Calculated properties

4H-SiC [P63mc], Cl on C's site next to vanadium (V, which isn't a vacancy) on Si's site, 4H polytype, charge +3, spin 1/2, on the quasi-cubic site of C and the quasi-cubic site of Si, about Cs symmetry by r²SCAN on HSE06 geometries -> net spin on all the C atoms 0.02 electrons, net spin on all the Cl atoms 0.01 electrons, net spin on all the Si atoms 0.05 electrons, net spin on all the V atoms 0.92 electrons